crystal, space group, case, method, remark, result
"splitting in aqueous solution, by the F⁻ anion with the NH₄⁺ cation, of the Si–N bond in the Si(NH₂)(OH)₂-NH₂ cluster used to model silicon nitride", -, "3 further explicit waters, etchant at 1 mol/L, its parts already together, associative path", ωB97M-V/SMD//B3LYP-D4, this method missed its lab check, electronic energy of the reactant complex relative to the separated reactants -52.3 kJ/mol; electronic energy of the first transition state relative to the separated reactants (Si-F forms) -27.1 kJ/mol; electronic energy of the first intermediate relative to the separated reactants (adduct) -50.0 kJ/mol; electronic energy of the second transition state relative to the separated reactants (H transfer) -31.4 kJ/mol; electronic energy of the second intermediate relative to the separated reactants (adduct) -87.6 kJ/mol; electronic energy of the third transition state relative to the separated reactants (Si-N breaks) -46.3 kJ/mol
bare (110)-oriented tungsten surface, -, "C atom (bonded to 3 H and Ga) of intact adsorbed GaMe3, coverage 0.88 per nm²", r2SCAN ΔSCF on r2SCAN+rVV10 geometries, "its lab check passed, but had no case like this; at best metastable, as a reacted form is lower", "core-level C 1s binding energy (from the Fermi level, calibrated to one measured line) 283.30 eV"
diamond-cubic Ge, Fd-3m, "C on Ge's site next to interstitial H, at the measured lattice, charge 0, C3v symmetry, local vibrational mode: the 3rd highest of 4, 2-fold degenerate", HSE06, -, "harmonic wavenumber (64-site cell, one k-point) 564 cm-1"
β-ZrF₄(100) bearing one additional ZrF₄ unit, -, "reaction Zr(NMe3)2* + 4 F* → ZrF4(NMe3)2(g) at the added Zr atom (originally bonded to 6 F), 1.54 nm² cell", HSE06-D3(BJ)//r2SCAN+rVV10, not checked against measurements, desorption energy of the etch product 2.16 eV
"a Si dangling bond (backed by one Ge, one O and one Si) near the interface of HfO2/SiO2 on Si0.5Ge0.5(001) strained to Si", -, "0.4 Å into the Si0.5Ge0.5 from interface 4, the lower (001) face of Si0.5Ge0.5 against SiO2, total charge 0, reaction: Si-H + HF → Si-F + H2", r2SCAN+rVV10 + transition-state theory with a kT/h prefactor, one path at one site in one model; not checked against measurements, log10 of the zero-point-corrected forward rate per second (at 125 °C) -5.7; log10 of the zero-point-corrected forward rate per second (at 400 °C) 2.1; log10 of the zero-point-corrected reverse rate per second (at 125 °C) -19.6; log10 of the zero-point-corrected reverse rate per second (at 400 °C) -6.1
an O dangling bond (backed by two Hf) with added H near the interface of amorphous HfO2 on monolayer MoS2, -, 1.2 Å into the amorphous HfO2 from interface 1, r2SCAN+rVV10, one site in one model; this method missed its lab check, O-H bond length (charge state 0) 0.965 Å; harmonic O-H stretch wavenumber (charge state 0) 3750 cm-1; anharmonic O-H stretch wavenumber (charge state 0) 3571 cm-1; harmonic O-D stretch wavenumber (charge state 0) 2730 cm-1; anharmonic O-D stretch wavenumber (charge state 0) 2634 cm-1
bare (111)-oriented aluminum surface, -, "ordered monolayer of the amine C10H6F17N (R-NH2 → RNH2*, R = 1H,1H,2H,2H-perfluorodecyl), 2.9 molecules per nm², 1 per cell", rev-vdW-DF2, this kind of calculation missed its lab check; such changes were mostly too negative; a thicker slab binds a little more weakly, change in work function on coating -1.21 eV
Si vacancy defect near the (001) Si/Si₂N₂O interface, -, "0.9 Å into the Si from interface 2, at a site bonded to 1 N + 1 O + 2 Si", HSE06, one site in one model; the carrier is trapped on other atoms nearby; a broken-symmetry spin state; this method missed its lab check, effective correlation energy U (charge 0) 0.66 eV
the reaction MoI4* → MoI3* + I* on Mo(110) precovered with 14.3 Zn per nm², -, 1.12 nm² cell, RPBE//rev-vdW-DF2, -, activation barrier from the adsorbed reactant 0.28 eV; energy of the transition state relative to the gas-phase reactant -0.55 eV
the transition state of the gas-phase protolysis Ta(N(CH3)2)5 + CH3CH(CH3)OH → Ta(CH3CH(CH3)O)(N(CH3)2)4 + HN(CH3)2, -, singlet path, ωB97X-D3(BJ), -, magnitude of the imaginary frequency 502 cm-1; total Hirshfeld charge on the first reactant's atoms -0.05 e
Ag, Fm-3m, "C trapped at a vacancy, C next to 6 Ag", PBEsol on rescaled r2SCAN geometries, not checked against measurements; a site further from the vacancy may bind it more, "binding energy of interstitial C to the vacancy (positive if they attract, without zero-point energy) 0.01 eV; binding energy of interstitial C to the vacancy (positive if they attract, with zero-point energy from r2SCAN) 0.01 eV"
hafnon (HfSiO₄), -, "vacancy–B complex (V_O–B_Si), charge +2, spin 1/2, about Cs symmetry, nucleus: Hf with 8 O at 2.10 to 2.26 Å, 4.15 Å from the atom with the most spin, mean of 2 alike", DD-PBE0 on HSE06 geometries, -, net spin on the atom (in its Voronoi cell) -0.001 electrons
Ir(100) with one top-layer Ir atom replaced by Rh, -, -, rev-vdW-DF2, "the real surface reconstructs, unlike this one", height of Rh above the clean surface's top atoms 0.03 Å; displacement of Rh from the lattice site 0.03 Å; distance from Rh to the nearest Ir 2.67 Å; Bader charge of Rh 0.06 e; largest displacement of a host atom 0.02 Å
"HfO₂(-111) (monoclinic, hydroxylated, 2.3 terminal OH nm⁻² + 2.3 bridging OH nm⁻²)", -, "surface Hf atom (bonded to 6 O, and to O of the adsorbate; 1.5 Å below the adsorbate-free surface's top heavy atom) beside the adsorbed product of the step O-AlMe(OiPr)* + H2O → O-Al(OH)(OiPr)* + CH4 (earlier: AlMe2(OiPr) monomer binds at O-H and loses Me as CH4), coverage 0.76 per nm²", HSE06 ΔSCF on r2SCAN+rVV10 geometries, "its lab check passed, but had no case like this; the product may have lower forms; less sure for a transition metal in a compound", core-level Hf 4f7/2 binding-energy shift (relative to the substrate's own line) 0.26 eV
Y₂O₃ (yttrium oxide), Ia-3, "bixbyite-type structure, in tension along [100], other stresses relaxed", RPBE, -, true tensile stress (at 15% tensile strain) 25.1 GPa; true tensile stress (at 17.5% tensile strain) 29.2 GPa
antipolar orthorhombic (Pbca) ZrO2 with Y on 12.5% of the cation sites and compensating vacancies on 3.12% of the O sites, -, "clamped to the polar phase's (111) plane at 0% biaxial strain, in its own lowest orientation, one quasi-random Zr28Y4O62 cell", r2SCAN+rVV10, not checked against measurements, shortest edge of the pseudocubic cell 5.085 Å; middle edge of the pseudocubic cell 5.153 Å; longest edge of the pseudocubic cell 5.257 Å
ordered In₀.₂₅Al₀.₇₅As, P-43m, "substitutional Bi on the As site (Bi_As), an ordered alloy", r2SCAN with HSE06 band edges, a charge may not be stable, highest stable charge 1 e; lowest stable charge 0.00 e
O vacancy with 2 N in place of 2 O beside it near the interface of amorphous Al₂O₃ on amorphous InGaZnO₄, -, 0.4 Å into the amorphous Al2O3 from interface 2, HISS, one site in one model; involves a charge at which two N have bonded as N2 or its anion; includes a wider rearrangement of the stack; an unsure charge correction; the same calculation in HSE06 missed its lab check, transition level above valence band of amorphous InGaZnO4 (+6/+5) 2.46 eV; transition level above valence band of amorphous InGaZnO4 (+5/+3) 2.53 eV
zircon-type ZrSiO₄, -, "P–F complex (P_Si–F_O), charge -1, spin 1/2, about C1 symmetry, nucleus: O with 1 Si at 1.62 Å and 2 Zr at 2.21 to 2.24 Å, 5.65 Å from the atom with the most spin", HSE06, this charge is never the stable one, principal ¹⁷O hyperfine value (smallest in size) -6.88 MHz; principal ¹⁷O hyperfine value (middle in size) -7.08 MHz; principal ¹⁷O hyperfine value (largest in size) -8.58 MHz; core-polarization part of the isotropic ¹⁷O hyperfine coupling 0.04 MHz
Ta₄N₃ (tantalum nitride), I4/mmm, "substitutional Nb on the Ta site (Nb_Ta), vacancy-ordered rock-salt structure, the lowest of the inequivalent sites", r²SCAN, -, Bader charge of Nb 1.38 e; magnetic moment of Nb 0 μB; relaxation volume 0.3 Å³; shortest Nb-N distance 2.22 Å
θ-Al₂O₃, -, "Si–Mg complex (Si_Al–Mg_Al), in its lowest form at each charge", DD-r2SCAN, the pair may not be bound; not checked against measurements, "relaxation volume (charge -2, Fermi level at the valence band top) 9.3 Å³; relaxation volume (charge -2, Fermi level at the conduction band bottom) -5.1 Å³; slope of the formation energy with tensile biaxial strain in the (001) plane (charge -2, Fermi level at the valence band top) -98 meV/%; slope of the formation energy with tensile strain under uniaxial stress along [100] (charge -2, Fermi level at the valence band top) -80 meV/%"
the gas-phase ligand exchange SiH3N(CH3)2 + SnCl4 → SiH2ClN(CH3)2 + SnHCl3, -, -, ωB97X-D3(BJ), -, Si-Cl distance (new bond in the first product) 2.07 Å; Si-Cl Mayer bond order (new bond in the first product) 1.11; Hirshfeld charge on the Si in the first product 0.36 e; Sn-H distance (new bond in the second product) 1.69 Å; Sn-H Mayer bond order (new bond in the second product) 0.91; Hirshfeld charge on the Sn in the second product 0.55 e
"aqueous cleavage of the Ge-Si bond of GeH2-Si on an edge of a ten-atom cage cut from silicon and capped with H, as on a (100) face, with Si elsewhere (a cluster model of SiGe) by HF2⁻", -, "3 further explicit waters, etchant at 1 mol/L, direct path with no adduct", ωB97M-V/SMD//B3LYP-D4, this method missed its lab check; the change with temperature is unreliable; ωB97M-V's barriers for Ge and SiGe are far above those from measured etch rates, "Gibbs energy barrier at 80 °C (largest rise from the reactants or any minimum reached first) 164.3 kJ/mol; log10 of the Eyring rate per bond in s⁻¹ (80 °C, 1 mol/L of etchant) -11.4"
structurally distorted (100)-oriented cubic TaN with a bare surface, -, "Ge atom (in Cl2Ge; bonded to 2 Cl, and to Ta of the surface) of reacted GeCl4 (split into Cl2Ge (on Ta) and 2 × Cl (on Ta)), coverage 0.65 per nm²", PBEsol ΔSCF on r2SCAN+rVV10 geometries, "its lab check passed, but had no case like this; the thin slab distorts; the surface is metastable, as it has a lower form; the slab is probably too thin, so it may be 0.4 eV off; a 3p hole stands in for the 3d one; other products may be lower", "core-level Ge 3d5/2 binding energy (from the Fermi level, calibrated to one measured line) 29.54 eV"